Calculations on trigonal Ge3 N4 in P31c, #159 (ε_biax = +1% in the (0001) plane) with LDA yield a lowest zone-center optical phonon frequency (negative if imaginary) of 114.3 1/cm and an average high-frequency dielectric constant of 5.104.
Calculations on trigonal Al1 B1 N2 in P3m1, #156 with PBEsol yield a lowest zone-center optical phonon frequency (negative if imaginary) of 301.7 1/cm, an average high-frequency dielectric constant of 4.936, a directionally averaged long-wavelength refractive index of 2.222 and a linear birefringence (e-ray index minus o-ray index) of 0.004.
Calculations on hexagonal Ag1 S3 W3 in P6₃/m, #176 with GFN1-xTB (tight binding) yield a lowest zone-center optical phonon frequency (negative if imaginary) of 24.32 1/cm.
With LDA, we obtain for an ultrathin sheet of S2 Zr1 (-0.75% uniaxial strain along the shortest lattice vector) a lowest zone-center optical phonon frequency (negative if imaginary) of 165.6 1/cm.
With SevenNet-0 (machine-learned potential), we obtain for trigonal Cd1 Se1 Te1 Zn1 in P3m1, #156 (uniaxial strain ∥ [11-20]: +1.6%) a lowest zone-center optical phonon frequency (negative if imaginary) of 40.15 1/cm.
Calculations on tetragonal Ga1 Te2 Tl1 in I4/mcm, #140 (uniaxial strain ∥ [001]: -4.5%) with PBEsol yield a lowest zone-center optical phonon frequency (negative if imaginary) of 20.75 1/cm.
Calculations on cristobalite-type BPO4 in I-4 (+2.25% biaxial strain in the (001) plane, other dimensions held) with MACE-MPA-0+D3(BJ) (machine-learned potential) yield a lowest zone-center optical phonon frequency (negative if imaginary) of 207.4 1/cm.
With GFN1-xTB (tight binding), we obtain for Ga1 N1 (ε_biax = +1.6% in the (10-10) plane) a lowest zone-center optical phonon frequency (negative if imaginary) of 98.09 1/cm.
With PBE+D3, we obtain for trigonal N2 Sn1 Zn1 in P3m1, #156 a lowest zone-center optical phonon frequency (negative if imaginary) of 84.43 1/cm.
Calculations on cubic Co1 Ti1 in Pm-3m, #221 (ε_biax = +0.75% in the (001) plane) with r2SCAN yield a lowest zone-center optical phonon frequency (negative if imaginary) of 239.7 1/cm.
With MACE-MPA-0 (machine-learned potential), we obtain for monoclinic Ni1 Pd3 Pt4 Si8 in Pm, #6 a lowest zone-center optical phonon frequency (negative if imaginary) of 47.77 1/cm.
With LDA, we obtain for orthorhombic Pb3 S4 Sn1 in Cmmm, #65 (under 6 GPa pressure) a lowest zone-center optical phonon frequency (negative if imaginary) of 43.56 1/cm.
Calculations on 2H-YCuO₂ in P6₃/mmc, #194 (under 9 GPa pressure) with PBE yield a lowest zone-center optical phonon frequency (negative if imaginary) of 23.24 1/cm and an average high-frequency dielectric constant of 5.014.
With PET-OMat-S (machine-learned potential), we obtain for rhombohedral Cu1 Fe1 Se1 Te1 in R3m, #160 a lowest zone-center optical phonon frequency (negative if imaginary) of 68.42 1/cm.
Calculations on monoclinic Al2 B1 Ga1 Sb4 in Cm, #8 with PET-MAD-S 1.6 (machine-learned potential) yield a lowest zone-center optical phonon frequency (negative if imaginary) of 55.44 1/cm.
With MACE-MPA-0 (machine-learned potential), we obtain for orthorhombic Mn1 Ni4 Pd2 Pt1 in Pmmm, #47 a lowest zone-center optical phonon frequency (negative if imaginary) of 96.44 1/cm.
With PBE, we obtain for trigonal Te in P3₁21, #152 (uniaxial strain ∥ [11-20]: -2.25%) a lowest zone-center optical phonon frequency (negative if imaginary) of 79.46 1/cm.
Calculations on HfZrC2 in P4/mmm (-2.4% uniaxial strain along [001]) with PBEsol yield a lowest zone-center optical phonon frequency (negative if imaginary) of 194.3 1/cm.
Calculations on NbMo in Cmmm with PBEsol yield a lowest zone-center optical phonon frequency (negative if imaginary) of 194.9 1/cm.
With SevenNet-0 (machine-learned potential), we obtain for rhombohedral In1 Li1 O6 Sn2 in R3, #146 a lowest zone-center optical phonon frequency (negative if imaginary) of 130.8 1/cm.
Calculations on trigonal N3 Ti2 Zr1 in P-3m1, #164 with LDA yield a lowest zone-center optical phonon frequency (negative if imaginary) of 174.8 1/cm.
With MACE-MPA-0 (machine-learned potential), we obtain for rhombohedral Cd1 Ge2 O6 Zn1 in R3, #146 a lowest zone-center optical phonon frequency (negative if imaginary) of 85.43 1/cm.
Calculations on SnSi3 in R3m with GFN1-xTB (tight binding) yield a lowest zone-center optical phonon frequency (negative if imaginary) of 58.02 1/cm.
With PET-OMat-S (machine-learned potential), we obtain for rhombohedral Al2 As1 Ga2 Sb3 in R3m, #160 (uniaxial strain ∥ [0001]: -1.5%) a lowest zone-center optical phonon frequency (negative if imaginary) of 36.60 1/cm.
Calculations on PbGeP2 in P3m1 with PBE+D3(BJ) yield a lowest zone-center optical phonon frequency (negative if imaginary) of 44.27 1/cm.
With MACE-MPA-0 (machine-learned potential), we obtain for cubic Mg2 O4 Zr1 in Fd-3m, #227 a lowest zone-center optical phonon frequency (negative if imaginary) of 135.8 1/cm.
Calculations on rhombohedral C5 Hf1 Si4 in R3m, #160 with GFN1-xTB (tight binding) yield a lowest zone-center optical phonon frequency (negative if imaginary) of 54.84 1/cm.
Calculations on SiGe7 in P-43m with MACE-MPA-0 (machine-learned potential) yield a lowest zone-center optical phonon frequency (negative if imaginary) of 81.07 1/cm.
Calculations on cubic As1 Li2 Na1 in Fm-3m, #225 with LDA yield a lowest zone-center optical phonon frequency (negative if imaginary) of 161.7 1/cm.
Calculations on rhombohedral Al2 As1 P1 in R3m, #160 with PBEsol yield a lowest zone-center optical phonon frequency (negative if imaginary) of 85.50 1/cm.
With PBEsol, we obtain for monoclinic Au1 Sb4 in C2/c, #15 a lowest zone-center optical phonon frequency (negative if imaginary) of 31.89 1/cm.
With r2SCAN, we obtain for Cu3Au-type Pt₃Sn (ε_biax = -2.25% in the (110) plane) a lowest zone-center optical phonon frequency (negative if imaginary) of 72.57 1/cm.